Formula; Space group; Theory; Absorption threshold for vertical transitions at α = 1 μm⁻¹ [eV]; Theoretical onset energy in excess of the band gap Eg [eV]; Absorption threshold for vertical transitions at α = 10 μm⁻¹ [eV]; α at 589 nm (direct transitions only) [per μm]; Ideal PCE at 0.5 μm absorber thickness (direct transitions only) [%]
orthorhombic cesium rubidium manganese oxide (Cs2RbMnO4); #44; r2SCAN+U shifted to the HSE06 gap; 3.75; 0.01; 3.95; 0.00; 0.4
Ra3SeS2; P-3m1; r2SCAN+rVV10 shifted to the HSE06 gap; 3.21; 0.06; 3.68; 0.00; 2.7
NaAgCaBr4; Imma; r2SCAN+rVV10 shifted to the HSE06 gap; 4.37; 0.05; 5.40; 0.00; 0.0
tetragonal lithium tantalum oxide (Li3TaO4); #139; r2SCAN shifted to the HSE06 gap; 5.16; 2.08; 5.23; 0.00; 0.0
InOF; Fddd; r2SCAN shifted to the HSE06 gap; 3.44; 0.32; 4.85; 0.00; 2.0
orthorhombic rubidium iron fluoride (RbFeF3); #65; r2SCAN+U shifted to the HSE06 gap; 6.14; 2.03; 6.21; 0.00; 0.0
orthorhombic MnGeO3; #51; r2SCAN+U shifted to the HSE06 gap; 3.45; 0.82; 5.40; 0.00; 3.0
orthorhombic EuNH11B2; #62; r2SCAN shifted to the HSE06 gap; 3.77; 0.06; 4.00; 0.00; 0.4